Calculated properties

formula & system & method & remark & +2/0 CTL referenced to the 4H-SiC VBM [eV] & 0/-1 CTL referenced to the 4H-SiC VBM [eV] \\
\hline
C interstitial defect in the vicinity of the nitrided SiO$_2$/4H-SiC{0001} polar-face interface & 0.6 Å into the amorphous SiO2 from interface 2, the C face, (000-1), of 4H-SiC against nitrided SiO2, bonded to 1 N + 1 O + 1 Si at charge +2, bonded to 1 N + 1 O + 2 Si at charge -2 & HISS & one site in one model; includes a wider rearrangement of the stack; the same calculation in HSE06 missed its lab check & 0.00 & 3.24 \\